Calculated properties

Compound, Symmetry, System, Method, Remark, Result
silicon carbide, P63mc, "recoil event initiated on the carbon sublattice, 4H stacking, 192-atom box at 0 K, single recoil event with 97.2 eV transferred to an atom bound to 4 silicon atoms on one of the crystallographically distinct sites, knock-on direction tilted about 3° from [0001] and 68° from aiming at a bonded neighbour, with the Si atom 3.1 Å ahead lying 0.2 Å off the recoil line", r2SCAN molecular dynamics, -, distance between the recoiling atom and its original site 269.82 fs into the recoil 2.89 Å; distance between the recoiling atom and its original site 405.03 fs into the recoil 2.86 Å
Si–C bond cleavage in the SiC or SiCO cluster model SiF3-CH2Si(OH)3 by OH⁻ in aqueous solution, -, "associative attack at 1 molar etchant, with 3 more water molecules included explicitly", r2SCAN-D4/SMD//B3LYP-D4, this method missed its lab check, ΔG‡ at 25 °C (maximum rise in G from the reactants or any prior on- or off-path minimum) 127.4 kJ mol⁻¹; log10(k_Eyring/s⁻¹) per bond at 25 °C with 1 mol/L etchant -9.5
"hydroxylated α-cristobalite SiO2(101) (single silanols, 4.9 OH/nm²)", -, "band of the symmetric Ir-C stretch of CH bonded to two C and Ir (mixed with the skeletal bend at CH bonded to two C and Ir; one mode per cell) at the reacting site after the step O-H* + Ir(EtCp)(cod) → O-Ir(cod)* + EtCpH (cod = 1,5-cyclooctadiene), lateral cell size 1.6 nm²", r2SCAN+rVV10, such values missed their lab check in r2SCAN+rVV10; the product may have lower forms, harmonic vibrational frequency 561 1/cm; harmonic wavenumber ν̃ of the deuterated analogue (D instead of H) 525 1/cm
Ru, P63/mmc, "Ar trapped at a vacancy, Ar next to 12 Ru", DFT (r2SCAN), "not checked against measurements; the small cell strains the interstitial, raising its energy", "ZPE-uncorrected E_bind(Ar_i–vacancy) with attraction taken as positive 8.01 eV; binding energy E_b between the vacancy and the Ar interstitial (zero-point vibrations included, positive if binding is favourable) 8.06 eV"